Simulation summary

Within r²SCAN, Y3In2Ga2 (C2/m, no. 12) is found to have a nearest neighbours (Ga–Ga) of 2.46 Å, a nearest neighbours (In–Ga) of 2.70 Å and a nearest neighbours (Y–Ga) of 3.03 Å. Within r²SCAN, KCuF6 (C2/m) is found to have a nearest neighbours (Cu–F) of 1.76 Å and a nearest neighbours (K–F) of 2.85 Å. Ba3PtAs4 (Immm, no. 71) was studied in r²SCAN+rVV10, where its nearest neighbours (Pt–As) equals 2.49 Å and its nearest neighbours (Ba–As) equals 3.27 Å. SrAgP (I4_1md, no. 109) was studied in r²SCAN, where its nearest neighbours (Ag–P) equals 2.51 Å and its nearest neighbours (Sr–P) equals 3.30 Å. Within r²SCAN+rVV10, La6PtAs2Se3 (C2/m, no. 12) is found to have a nearest neighbours (La–Pt) of 2.98 Å, a nearest neighbours (La–As) of 3.01 Å and a nearest neighbours (La–Se) of 3.07 Å. Ca2Pd7GaP3 (I-4m2) was studied in r²SCAN, where its nearest neighbours (Pd–P) equals 2.31 Å, its nearest neighbours (Pd–Ga) equals 2.73 Å, its nearest neighbours (Pd–Pd) equals 2.73 Å and its nearest neighbours (Ca–P) equals 3.04 Å. Within r²SCAN, NbRuCu4 (F-43m, no. 216) is found to have a nearest neighbours (Cu–Cu) of 2.37 Å, a nearest neighbours (Nb–Cu) of 2.78 Å and a nearest neighbours (Ru–Cu) of 2.78 Å. NH4(HCl)4Cl (I41/a) was studied in r²SCAN+rVV10, where its nearest neighbours (N–H) equals 1.03 Å and its nearest neighbours (H–Cl) equals 1.35 Å.